Computed values

According to DFT-PBEsol, In substituting for Ni in Ni3Si (Pm-3m) (1 in 24) has a substitution energy of 2.09 eV.
At the DFT-PBEsol level, FeCoNi4 (Pmm2) shows a lowest optical phonon at the zone centre (negative if imaginary) of 108.0 cm⁻¹.
At the r2SCAN+D3(BJ) level, germanium replacing aluminum (site 1 of 5) in Ti3Ru8Al5 (I4mm, No. 107) (substituted fraction x = 1/10) shows a density of states within about 0.4 eV of the Fermi level of 0.597 states/eV per atom.
According to BEEF-vdW, a neutral hydrogen interstitial in NaBe4As3 (P4/mmm, No. 123) (64 atoms/cell) has a net spin moment of the cell of 0.998 μB.
According to BEEF-vdW, aluminum replacing molybdenum in scheelite-type strontium molybdate(VI) (I41/a, No. 88) (substituted fraction x = 1/4) has a net spin moment of the cell of 3 μB and a largest spin moment on one atom of 0.574 μB.
According to PET-OMat-S (machine-learned potential), a KBaSb(11-20) slab (P63/mmc, No. 194) (8.9 Å thick film) has a surface energy of 0.35 J/m2.
According to r2SCAN+D3(BJ), gallium replacing platinum in Zr2PtS6 (P-3m1, No. 164) (substituted fraction x = 1/4) has a substitution energy of 0.32 eV.
According to DFT-r2SCAN, titanium replacing calcium in CaYAu2Ga4 (Amm2, No. 38) (substituted fraction x = 1/4) has a substitution energy of 1.67 eV.
According to OFR2, a beta-Na2ThF6(10-10) slab (5.2 Å thick film) has an ionization energy of 7.41 eV.
According to GW (G0W0 from HSE06), silicon replacing tin in cubic dicalcium stannide (Fm-3m, No. 225) (substituted fraction x = 1/8) has a calculated widest gap near the Fermi level of 0.975 eV and a calculated gap between filled and empty levels of 0.975 eV. In the lab, undoped Ca2Sn (Pnma) shows a band gap of 0.9 eV (298 K, from conductivity slope or optical absorption edge, not stated which).
According to DFT-PBEsol, a thin film exposing the (10-10) face of ordered TaW4.5Mo0.5 (~8 Å slab cut parallel to {211} of the cubic parent structure, with Nb occupying the outermost W sites) has a work function of 3.76 eV.
At the DFT-r2SCAN level, HfGe2Si3N8 (C2/m) shows a lattice constant a of 10.01 Å, a lattice constant b of 5.749 Å and a lattice constant c of 5.782 Å.